Calculated properties

Calculations on rhombohedral W3N2 (R-3m, No. 166) with Meep, on r²SCAN yield a polarization extinction ratio (PER) of the wire grid at 365 nm of 31.6 dB and a transmittance of the wire-grid polariser at a wavelength of 365 nm of 64 %.
Calculations on cubic ZrRuRhAl (F-43m, No. 216) (gap: HSE06, wavelength: 365, period: 100, width: 28, height: 150) with Meep, on r²SCAN yield a polarization extinction ratio (PER) of the wire grid at 365 nm of 59.8 dB and a transmittance of the wire-grid polariser at a wavelength of 365 nm of 63 %.
Calculations on rhombohedral TiMo2N2 (R-3m, No. 166) with Meep, on r²SCAN yield a polarization extinction ratio (PER) of the wire grid at 365 nm of 40.6 dB and a transmittance of the wire-grid polariser at a wavelength of 365 nm of 63 %.
With Meep, on r²SCAN, we obtain for cubic TaIr3H (Pm-3m, No. 221) (gap: HSE06, wavelength: 365, period: 100, width: 30, height: 150) a polarization extinction ratio (PER) of the wire grid at 365 nm of 44.8 dB and a transmittance of the wire-grid polariser at a wavelength of 365 nm of 64 %.
With Meep, on r²SCAN+U with the gap of HSE06, we obtain for CoVO4 (P2/c) a polarization extinction ratio (PER) of the wire grid at 365 nm of 24.7 dB and a transmittance of the wire-grid polariser at a wavelength of 365 nm of 67 %.
With Meep, on r²SCAN, we obtain for orthorhombic TiRuO4 (Cmmm, No. 65) a polarization extinction ratio (PER) of the wire grid at 365 nm of 19.3 dB and a transmittance of the wire-grid polariser at a wavelength of 365 nm of 69 %.
Calculations on CoO2 (Pnnm) with Meep, on r²SCAN yield a polarization extinction ratio (PER) of the wire grid at 365 nm of 22.3 dB and a transmittance of the wire-grid polariser at a wavelength of 365 nm of 67 %.
Calculations on cubic TiTaRe2 (Fm-3m, No. 225) (gap: HSE06, wavelength: 365, period: 100, width: 30, height: 150) with Meep, on PBEsol yield a polarization extinction ratio (PER) of the wire grid at 365 nm of 48.8 dB and a transmittance of the wire-grid polariser at a wavelength of 365 nm of 58 %.
Calculations on hexagonal HfRhBi (P63mc, No. 186) with Meep, on r²SCAN yield a polarization extinction ratio (PER) of the wire grid at 365 nm of 37.5 dB and a transmittance of the wire-grid polariser at a wavelength of 365 nm of 64 %.
With Meep, on r²SCAN with the gap of HSE06, we obtain for cubic LiCdSb (F-43m, No. 216) (gap: HSE06, wavelength: 365, period: 100, width: 30, height: 150) a polarization extinction ratio (PER) of the wire grid at 365 nm of 37.8 dB and a transmittance of the wire-grid polariser at a wavelength of 365 nm of 60 %.
With Meep, on r²SCAN with the gap of HSE06, we obtain for tetragonal Hf4Ni4Ga2SbAs (I-4, No. 82) a polarization extinction ratio (PER) of the wire grid at 365 nm of 65.6 dB and a transmittance of the wire-grid polariser at a wavelength of 365 nm of 58 %.
Calculations on monoclinic FeRuTe2Se2 (Pm, No. 6) with Meep, on r²SCAN+rVV10 with the gap of HSE06 yield a polarization extinction ratio (PER) of the wire grid at 365 nm of 57.0 dB and a transmittance of the wire-grid polariser at a wavelength of 365 nm of 56 %.
Calculations on monoclinic BaSb2 (P21/m, No. 11) with Meep, on r²SCAN yield a polarization extinction ratio (PER) of the wire grid at 365 nm of 30.3 dB and a transmittance of the wire-grid polariser at a wavelength of 365 nm of 65 %.
Calculations on hexagonal ThNb3O6 (P6322, No. 182) with Meep, on r²SCAN yield a polarization extinction ratio (PER) of the wire grid at 365 nm of 26.8 dB and a transmittance of the wire-grid polariser at a wavelength of 365 nm of 66 %.
Calculations on orthorhombic vanadium dioxide (Pmma, No. 51) with Meep, on r²SCAN+U with the gap of HSE06 yield a polarization extinction ratio (PER) of the wire grid at 365 nm of 8.7 dB and a transmittance of the wire-grid polariser at a wavelength of 365 nm of 82 %.
Calculations on La6Al6Sn36Sb11 (P-3m1) (gap: HSE06, wavelength: 365, period: 100, width: 30, height: 150) with Meep, on r²SCAN yield a polarization extinction ratio (PER) of the wire grid at 365 nm of 44.5 dB and a transmittance of the wire-grid polariser at a wavelength of 365 nm of 62 %.